First-principles data

r²SCAN run on β-Si3N4 in P63/m, interstitial Ir, charge +3 (remark: such values missed their lab check; the frozen core may make Si's shifts 10 to 20% too large) finished: initial-state Si 2p core-level binding-energy shift relative to the perfect crystal, averaged over 6 atoms 2.8 Å from the defect center = 1.91 eV
r²SCAN run on hafnon (hafnium orthosilicate), vacancy–lanthanum defect pair (v_O–La_Hf), net charge +1 e (remark: such values missed their lab check; the frozen core may make Si's shifts 10 to 20% too large) finished: Si 2p E_B(defective) − E_B(pristine) in the initial-state picture for an atom 3.0 Å from the defect centre = 0.06 eV, Si 2p E_B(defective) − E_B(pristine) in the initial-state picture for an atom 3.4 Å from the defect centre = 0.76 eV, Si 2p E_B(defective) − E_B(pristine) in the initial-state picture for an atom 6.2 Å from the defect centre = 0.60 eV